DFT results

With DFT (r2SCAN), we obtain for the recoil ejection of GeO from the surface of pristine Ge(100) in the p(2×2) buckled-dimer reconstruction after an uptake of 0.8 O atoms nm⁻² (kick along the outward normal to the group GeO as a whole with ligands that it shared with its neighbours, which has 2 Ge-Ge and 1 O-Ge bonds to the surface and whose Ge lies 0.07 Å below the highest atom, 1.28 nm² cell at 0 K) a mean length of its Ge-Ge bonds to the surface before the kick of 2.59 Å, an interatomic distance in the O–Ge bond to the surface before momentum transfer of 1.76 Å, a Ge-O interatomic distance within the group, before the kick of 1.86 Å and a net charge of the group from Bader analysis before the impulse of -0.53 e.

Calculations on the recoil ejection of GeCl from the surface of (2×1)-reconstructed Si0.5Ge0.5(100) surface with every dimer atom capped by a single Cl (kick 50° from the outward normal at a random open azimuth to the group GeCl as a whole, which has 2 Ge-Ge and 1 Ge-Si bonds to the surface and whose Ge lies 2.05 Å below the highest atom, 1.22 nm² cell at 0 K) with DFT (r2SCAN) yield a mean length of its Ge-Ge bonds to the surface before the kick of 2.45 Å, an interatomic distance in the Ge–Si bond to the surface before momentum transfer of 2.47 Å, a Ge-Cl interatomic distance within the group, before the kick of 2.17 Å and a net charge of the group from Bader analysis before the impulse of -0.11 e.